First-principles data

formula & space group & case & method & energy referenced to the solution from a ferromagnetic initial guess [meV per Mn atom] \\
\hline
MnZnS2 & P3m1, #156 & without spin polarization & SCAN & 2113 \\